Calculated properties

| Crystal | Space group | Case | Method | Result |
|---|---|---|---|---|
| Ba24LuO36Sr11 (011) | Pmmm, No. 47 | - | r²SCAN | WF 1.89 eV |
| monoclinic hafnium dioxide | P21/c, No. 14 | substitutional yttrium impurity at the hafnium site | the study of a defect in DD-RSH-CAM (with r2SCAN's lattice and size correction) | donor ionisation energy EC − ED calculated with DD-RSH-CAM 5.39 eV; DD-RSH-CAM acceptor transition level of the defect relative to the valence band maximum 1.48 eV; DD-RSH-CAM depth of the defect's deepest level from the nearer band edge 1.48 eV |
| C4NbZr3 | R-3m, No. 166 | - | GGA-PBEsol | net magnetic moment μ 0.00 Bohr magnetons per atom |
| CdCs2Se2 (010) | Ibam, No. 72 | - | r2SCAN+rVV10 | CBM depth below vacuum (semi-local functional) 1.27 eV; semilocal ionization energy 3.72 eV |
| AlC3Ta4 | P63/mmc, No. 194 | compare: mixture | PBEsol against the same mixture relaxed again | PBEsol decomposition energy ΔE_decomp (compound minus competing-phase mixture) 0.0 meV/atom |
| Ca8Y7Bi8ZrSe32 | C2/m | - | r²SCAN | mass per unit volume 5.42 g/cm3; signed distance to the hull of all other phases (positive above) 40 meV/atom; crystal binding energy relative to isolated atoms 4.23 eV atom⁻¹ |
| AgPd2PtS4 | P42/m, No. 84 | - | r²SCAN | calculated band gap Eg 0.00 eV |
| Cu2Ti3 | I4/mmm, No. 139 | fluorine interstitial | r²SCAN | binding energy Eb of one inserted F atom 4.11 eV; lattice volume expansion due to a single fluorine interstitial 5.7 Å^3; Δμ_tot of the cell upon incorporation of a single F atom 0.00 Bohr magnetons |
| As23Ir8Nb | Pm, No. 6 | non-spin-polarized | r²SCAN | volume 19.5 Å³ per atom |
| Bi2Ca4O | I4/mmm, No. 139 | - | G0W0 from r2SCAN | calculated G₀W₀ gap 1.98 eV |
| CdAlSbTe | Pmn21 | - | r2SCAN+rVV10 | formation enthalpy -0.37 eV atom⁻¹ |
| Ge2MgNiO6 (10-17) | R3, No. 146 | - | r2SCAN+U | E_surf 1.34 J m-2 |
| ZrSi2O6 | C2/c | interstitial Fe | the study of a defect (r2SCAN, against HSE06's band edges) | defect formation energy at mid-gap under the most favorable growth conditions 1.15 eV; interstitial formation energy at mid-gap (elemental reference) 1.15 eV |
| BiMg3O36V16 | P1, No. 1 | - | r2SCAN+U | calculated band gap Eg 0.65 eV |
| BaP8 | P-1, No. 2 | - | DD-r2SCANH with spin-orbit coupling | energy by which the lowest direct gap exceeds the band gap with the DD-r2SCANH functional 0.38 eV |
| LiTiO(AsO4) (lithium titanyl arsenate) | Pnma, No. 62 | - | r2SCAN+rVV10 | formation enthalpy -2.38 eV atom⁻¹ |